{"formula": "KNO3", "sg": "R3m", "case": "(11-20) surface, 8.3 Å film", "xc": "DFT-PBE", "γ_surf [J m⁻²]": 0.18}
{"formula": "Li₃AgPCl", "sg": "R3m", "case": "(112̄0) surface plane, 10.6 Å film", "xc": "HSE06@PBE", "ionization potential (IP) [eV]": 4.94}
{"formula": "Al₃BN₄", "sg": "P4̄3m", "xc": "PBE0", "calculated electronic band gap [eV]": 5.33}
{"formula": "Li₂AgAu₅", "sg": "C222", "xc": "MACE-MPA-0 (machine-learned potential)", "modulus of rigidity (Hill average) [GPa]": 27.70, "Young's modulus (Voigt–Reuss–Hill average) [GPa]": 75.35, "maximum zone-centre vibrational frequency of the computational cell [cm^-1]": 268.4, "enthalpy of mixing ΔH_mix from the I4/mmm end members LiAg₃ and LiAu₃ [meV/atom]": -18.56, "isotropic Poisson ratio (VRH)": 0.360, "polycrystalline longitudinal elastic wave velocity v_l [km/s]": 3.071}